Sr2NbO4 [I4/mmm]
functional: r²SCAN
computed band gap: 0.0 eV

Sr24YIr7O48 [P-1]
functional: HSE
computed band gap: 0.0 eV

Na2Mg2C12O12·2H2O [P21/c]
functional: HSE
computed band gap: 4.7 eV

Ge6SiO8 [F-43m]
functional: HSE
computed band gap: 3.3 eV